{"compound": "iridium", "space_group": "Fm-3m", "system": "unsupported (110) film with a thickness of 0.68 nm, made, 5-atomic-layer slab, ordered F adsorption on the top side at a coverage of 9.5 × 10¹⁴ atoms/cm²", "method": "r²SCAN", "remark": "not checked against measurements; magnetic here, unlike the bulk, perhaps spuriously", "surface binding energy per adsorbed F atom with respect to ½ F2 (negative if favourable, not ZPE-corrected) [eV]": -2.96}
{"compound": "niobium monoarsenide", "space_group": "I41md", "system": "unsupported (001) film with a thickness of 1.18 nm, made, asymmetric slab of 8 atomic layers, ordered F adlayer (8.3 atoms/nm²) on the Nb-terminated top surface", "method": "PBEsol on rescaled r2SCAN geometries", "remark": "not checked against measurements", "surface binding energy per adsorbed F atom with respect to ½ F2 (negative if favourable, not ZPE-corrected) [eV]": -4.55}
{"compound": "scandium trialuminide", "space_group": "Pm-3m", "system": "unsupported (111) film with a thickness of 0.71 nm, made, 3-atomic-layer slab, ordered F adsorption on the top side at a coverage of 3.5 × 10¹⁴ atoms/cm²", "method": "r²SCAN", "remark": "not checked against measurements", "surface binding energy per adsorbed F atom with respect to ½ F2 (negative if favourable, not ZPE-corrected) [eV]": -4.72}
{"compound": "NiAl", "space_group": "Pm-3m", "system": "free-standing 1.07 nm thick (111) film, 13 atomic layers, both faces Al-terminated, with 7.1 F atoms/nm² adsorbed in an ordered layer on the top face", "method": "r²SCAN", "remark": "not checked against measurements", "surface binding energy per adsorbed F atom with respect to ½ F2 (negative if favourable, not ZPE-corrected) [eV]": -4.46}
{"compound": "NiSi", "space_group": "Pnma", "system": "free-standing 1.84 nm thick (010) film, 11 atomic layers, with 3.5 F atoms/nm² adsorbed in an ordered layer on the top face", "method": "RPBE on rescaled r2SCAN geometries", "remark": "not checked against measurements", "surface binding energy per adsorbed F atom with respect to ½ F2 (negative if favourable, not ZPE-corrected) [eV]": -4.04}
{"compound": "rhodium aluminide", "space_group": "Pm-3m", "system": "unsupported (110) film with a thickness of 1.05 nm, made, 5-atomic-layer slab, ordered F adsorption on the top side at a coverage of 8 × 10¹⁴ atoms/cm²", "method": "r²SCAN", "remark": "not checked against measurements", "surface binding energy per adsorbed F atom with respect to ½ F2 (negative if favourable, not ZPE-corrected) [eV]": -3.72}
{"compound": "elemental rhodium", "space_group": "Fm-3m", "system": "unsupported (111) film with a thickness of 1.1 nm, made, 5-atomic-layer slab, ordered F adsorption on the top side at a coverage of 8 × 10¹⁴ atoms/cm²", "method": "r²SCAN", "remark": "not checked against measurements; for the clean film: magnetic here, unlike the bulk, perhaps spuriously", "surface binding energy per adsorbed F atom with respect to ½ F2 (negative if favourable, not ZPE-corrected) [eV]": -2.64}
{"compound": "copper", "space_group": "Fm-3m", "system": "unsupported (111) film with a thickness of 1.24 nm, made, 6-atomic-layer slab, ordered F adsorption on the top side at a coverage of 9 × 10¹⁴ atoms/cm²", "method": "PBEsol on rescaled r2SCAN geometries", "remark": "not checked against measurements", "surface binding energy per adsorbed F atom with respect to ½ F2 (negative if favourable, not ZPE-corrected) [eV]": -2.69}
{"compound": "CoSi", "space_group": "P213", "system": "free-standing 0.66 nm thick (100) film, 12 atomic layers, both faces Co/Si-terminated and cut 0.87 Å above the next Co/Si layer, with 5.2 F atoms/nm² adsorbed in an ordered layer on the top face", "method": "RPBE on rescaled r2SCAN geometries", "remark": "not checked against measurements", "surface binding energy per adsorbed F atom with respect to ½ F2 (negative if favourable, not ZPE-corrected) [eV]": -3.59}
{"compound": "molybdenum monophosphide", "space_group": "P-6m2", "system": "unsupported (0001) film with a thickness of 1.11 nm, made, ordered array of 5.5 fluorine adatoms per nm² on the upper face of 7 atomic layers ending in molybdenum on both sides", "method": "RPBE on rescaled r2SCAN geometries", "remark": "not checked against measurements", "surface binding energy per adsorbed F atom with respect to ½ F2 (negative if favourable, not ZPE-corrected) [eV]": -3.77}
{"compound": "cobalt disilicide", "space_group": "Fm-3m", "system": "unsupported (111) film with a thickness of 1.23 nm, made, 12 atomic layers, Si termination top and bottom, bulk-truncated d_12(Si–Co) = 0.77 Å, ordered F adatoms (8.2 nm⁻²) on the top face only", "method": "PBEsol on rescaled r2SCAN geometries", "remark": "not checked against measurements", "surface binding energy per adsorbed F atom with respect to ½ F2 (negative if favourable, not ZPE-corrected) [eV]": -3.89}